DFT results

Task: estimate the r2SCAN, Reuss's bound at 300 K result for orthorhombic samarium aluminate.
Answer: r2SCAN Reuss-averaged bulk modulus at room temperature 190.3 GPa
Experimentally, it has a bulk modulus of 198 GPa (perovskite, isotropic aggregate).

Task: estimate the r2SCAN, with independent particles result for ScOsGe (scandium osmium germanide) in P-62m, No. 189 (gap: HSE06, wavelength: 365, period: 100, width: 30, height: 200).
Answer: thin-film refractive index (n) at λ = 365 nm 3.67 and k_film(365 nm) 3.01

Q: What does DFT-r2SCAN give for the (10-14) surface of Sc2SnSb (scandium tin antimonide) in R-3m, No. 166?
A: The specific surface energy is 0.62 J m-2.

Q: What does r2SCAN's bands fitted to HSE06's (with spin-orbit coupling) give for MgBeSi2Sb4 in I-4?
A: The HSE06+SOC band gap of the bands used is 0.96 eV.